Calculated properties

| Formula | Symmetry | Case | Theory | Remark | Result |
|---|---|---|---|---|---|
| ordered Ga₀.₈₇₅Al₀.₁₂₅As | F4̄3m, No. 216 | Si interstitial (Siᵢ), chemically ordered alloy | G0W0 from r2SCAN + r2SCAN relaxation energies | a lower state may be missing; spin-orbit coupling matters here, and is left out; not converged with the cell's size; not checked against measurements | trap level E_t − E_v (0/+2) 0.93 eV |
| HfO₂ | P4₂/nmc, No. 137 | vanadium dopant on a Hf site | DD-RSH-CAM | less sure for a partly filled d or f shell; a charge may not be stable; this method missed its lab check | trap level E_t − E_v (0/+1) 2.76 eV; trap depth E_c − E_t (0/+1) 4.59 eV; trap level E_t − E_v (-1/0) 2.97 eV; trap depth E_c − E_t (-1/0) 4.38 eV |
| bixbyite In₂O₃ | Ia3̄, No. 206 | Co dopant on an In site (CoIn), In site surrounded by 6 O atoms averaging 2.18 Å away, m_tot(q = +1) = 3 μB, m_tot(q = 0) = 4 μB, q = +1 not in its ground-state configuration | HISS | this method missed its lab check | trap level E_t − E_v (0/+1) 0.59 eV; trap depth E_c − E_t (0/+1) 2.96 eV |
| low quartz (SiO₂) | - | Ge dopant on a Si site adjacent to a N dopant on an O site (GeSi–NO), minimum-energy configuration at every charge state | DD-r2SCAN | its two charges lie on unlike sites or axes; not checked against measurements | trap level E_t − E_v (0/+1) 2.91 eV; rate of change with pressure of E_T − E_V for the (+1/0) level 7 meV/GPa; pressure derivative of the (+1/0) level depth below the conduction-band minimum 122 meV/GPa |
| ordered Mg₀.₅Zn₀.₅Se | P4̄m2, No. 115 | C dopant on a Mg site (CMg), chemically ordered alloy | HSE | the host's gap may be too narrow | trap level E_t − E_v (+1/+2) 1.17 eV; trap depth E_c − E_t (+1/+2) 1.77 eV; trap level E_t − E_v (-2/-1) 2.61 eV; trap depth E_c − E_t (-2/-1) 0.33 eV |
| hexagonal GaN | - | Cd dopant on a Ga site adjacent to a Sn dopant on a Ga site (CdGa–SnGa), minimum-energy configuration at every charge state | HSE | not checked against measurements | trap level E_t − E_v (0/+1) 0.11 eV; rate of change with pressure of E_T − E_V for the (+1/0) level -5 meV/GPa; pressure derivative of the (+1/0) level depth below the conduction-band minimum 43 meV/GPa |
| ordered GeSe₀.₂₅S₀.₇₅ | P1̄, No. 2 | Rh dopant on a Ge site (RhGe), chemically ordered alloy, 2i lattice site, coordination shell of 2 S and 1 Se with mean radius 2.48 Å | G0W0 from r2SCAN + r2SCAN+rVV10 relaxation energies | less sure for a partly filled d or f shell; a charge may not be stable; not converged with the cell's size; not checked against measurements | trap level E_t − E_v (-3/-2) 1.35 eV |
| rutile SnO₂ | - | Fe dopant on a Sn site (FeSn), minimum-energy configuration at every charge state | DD-r2SCAN | not checked against measurements | trap level E_t − E_v (-1/0) 1.27 eV; rate of change with pressure of E_T − E_V for the (0/-1) level 19 meV/GPa; pressure derivative of the (0/-1) level depth below the conduction-band minimum 34 meV/GPa |
| diamond cubic Si | Fd3̄m, No. 227 | substitutional Pt dopant adjacent to a substitutional Te dopant (PtSi–TeSi), total spin moment of 0 μB in the +2 charge state and 1 μB in the +1 charge state | DD-r2SCAN | - | trap level E_t − E_v (+1/+2) 0.23 eV; trap depth E_c − E_t (+1/+2) 0.92 eV |
| free-standing 2H-MoTe₂ monolayer with an adsorbed Fe atom | - | - | HSE | the same atoms are lower as another defect; such values missed their lab check | trap level E_t − E_v (0/+1) 0.91 eV; trap depth E_c − E_t (0/+1) 0.66 eV; absolute (+1/0) transition level (vacuum level = 0) -4.31 eV |
| stibnite Sb₂S₃ | Pnma, No. 62 | Au dopant on a Sb site (AuSb), at the 4c position, 6 × S at ⟨d⟩ = 2.84 Å | DD-RSH-CAM | spin-orbit coupling matters here, and is left out; less sure for a partly filled d or f shell; a charge may not be stable | trap level E_t − E_v (-1/0) 0.67 eV; trap depth E_c − E_t (-1/0) 1.14 eV; trap level E_t − E_v (-2/-1) 0.72 eV; trap depth E_c − E_t (-2/-1) 1.10 eV |
| ordered Ga₀.₇₅Al₀.₂₅P | P4̄3m, No. 215 | B dopant on a P site (BP), chemically ordered alloy | G0W0 from r2SCAN + r2SCAN relaxation energies | not converged with the cell's size; not checked against measurements | trap level E_t − E_v (-2/-1) 0.94 eV |
| Ta₃N₅ | Cmcm, No. 63 | Mn dopant on a Ta site (MnTa), 8f Wyckoff site, 6 N neighbours, mean distance 2.09 Å | r2SCAN with HSE06 band edges | less sure for a partly filled d or f shell; this method missed its lab check | trap level E_t − E_v (-1/+1) 0.34 eV; trap depth E_c − E_t (-1/+1) 1.93 eV |
| β-Si₃N₄ | - | Hf dopant on a Si site adjacent to a N vacancy defect (HfSi–VN), N site surrounded by 3 Si atoms averaging 1.74 Å away, m_tot(q = -1) = 0 μB, m_tot(q = -2) = 1 μB, q = -1 not in its ground-state configuration | DD-r2SCAN | - | trap level E_t − E_v (-2/-1) 5.14 eV; trap depth E_c − E_t (-2/-1) 1.81 eV |
| sinoite (Si₂N₂O) | - | C dopant on a N site (CN), total spin moment of 1 μB in the 0 charge state and 0 μB in the -1 charge state | r²SCAN | this method missed its lab check | trap level E_t − E_v (-1/0) 2.06 eV; trap depth E_c − E_t (-1/0) 3.56 eV |
| A-La₂O₃ | - | Fe dopant on a La site (FeLa), total spin moment of 7 μB in the +2 charge state and 6 μB in the +1 charge state | HSE | the host itself traps this carrier about as well | trap level E_t − E_v (+1/+2) 0.63 eV; trap depth E_c − E_t (+1/+2) 4.61 eV |
| 4H-SiC | - | F dopant on a C site adjacent to a C vacancy defect (FC–VC), hexagonal and quasi-cubic C sites, net spin 0 μB at charge +1 and 1 μB at charge 0, metastable configuration at charge 0 | HISS | it has rearranged away from the named sites; this method missed its lab check | trap level E_t − E_v (0/+1) 2.68 eV; trap depth E_c − E_t (0/+1) 1.00 eV |
| α-Al₂O₃ | R3̄c, No. 167 | Y dopant on an Al site adjacent to an O vacancy defect (YAl–VO), total spin moment of 0 μB in the +2 charge state and 1 μB in the +1 charge state, with a metastable structure in the +1 charge state | HISS | this method missed its lab check | trap level E_t − E_v (+1/+2) 4.40 eV; trap depth E_c − E_t (+1/+2) 5.04 eV |
| additional tantalum atom in the amorphous Si₃N₄ matrix | - | energetically preferred site of each cell, arithmetic mean over cells | r2SCAN+rVV10 on r2SCAN geometries | not checked against measurements; a learned potential made the glass; the guest binds to a flaw of the glass in some cells; inside a band | trap level E_t − E_v (+3/+4) -0.19 eV |
| ordered Hf₀.₅Zr₀.₅O₂ | P1̄, No. 2 | As dopant on an O site (AsO), ordered alloy, Wyckoff 2i, site environment 1 Hf + 2 Zr + 1 O, d_avg = 2.20 Å | HSE | an unsure finite-size correction; the host's gap may be too narrow; not checked against measurements | trap level E_t − E_v (+5/+7) 1.17 eV; trap depth E_c − E_t (+5/+7) 4.28 eV |
| 2H-AlN | - | Ti dopant on an Al site adjacent to a H interstitial (Ti_Al–Hᵢ), total spin moment of 1 μB in the +1 charge state and 0 μB in the 0 charge state, with a metastable structure in the +1 charge state | DD-r2SCAN | one charge is never the lowest (negative U) | trap level E_t − E_v (0/+1) 1.73 eV; trap depth E_c − E_t (0/+1) 4.92 eV |
| free-standing 2H-MoS₂ monolayer with an adsorbed Mn atom | - | - | dielectric-dependent range-separated hybrid r2SCAN | such values missed their lab check | trap level E_t − E_v (0/+1) 1.94 eV; trap depth E_c − E_t (0/+1) 0.82 eV; absolute (+1/0) transition level (vacuum level = 0) -4.72 eV |
| ordered Mg₀.₁₂₅Zn₀.₈₇₅Se | F4̄3m, No. 216 | As dopant on a Se site (AsSe), ordered alloy, 16e site, 4 Zn neighbours at a mean 2.47 Å | DD-RSH-CAM | a charge may not be stable; this method missed its lab check | trap level E_t − E_v (+1/+3) 0.23 eV; trap depth E_c − E_t (+1/+3) 2.97 eV; trap level E_t − E_v (0/+1) 0.64 eV; trap depth E_c − E_t (0/+1) 2.56 eV; trap level E_t − E_v (-1/0) 1.02 eV; trap depth E_c − E_t (-1/0) 2.18 eV |
| interstitial Rh in densified vitreous SiO₂ | - | energetically preferred site of each cell, arithmetic mean over cells | r²SCAN | not checked against measurements; the glass is a bond-switching model; inside a band | trap level E_t − E_v (+2/+3) -0.75 eV |